Calculated properties

transition-state theory on r²SCAN+rVV10 run on dried amorphous SiO2 surface exposing strained Si sites (free OH density 1.4 nm⁻²), reaction O-H* + Ge2H6 → O-GeH2(GeH3)* + H2, 1.45 nm² cell, gas at 10 Pa (remark: this method missed its lab check on sticking probabilities; one patch of a glass that a learned potential made; the slab has a lower form; with estimated vibrations) finished: log10(ν / s⁻¹) of the reaction out of the adsorbed state at 250 °C = 11.2, log10 k_fwd (k_fwd in s⁻¹, adsorbed reactant) at 250 °C = -7.5
transition-state theory on r²SCAN+rVV10 run on bare Ru(0001), reaction RuCpEt(CO)2 → Ru(C5H5)Et(CO)* + CO* (RuCpEt(CO)2 = dicarbonyl(cyclopentadienyl)(ethyl)ruthenium) at a full inhibitor layer of acetylacetone (enol) (bound by Hacac → C5H7O2* + ½ H2; 2.5 per nm²), 1.57 nm² cell, gas at 10 Pa (remark: not checked against measurements; from a constrained structure, not a true saddle; the inhibitors move aside, over an unknown barrier; with estimated vibrations) finished: log10(ν / s⁻¹) of the reaction out of the adsorbed state at 250 °C = 11.1, log10 k_fwd (k_fwd in s⁻¹, adsorbed reactant) at 250 °C = -5.0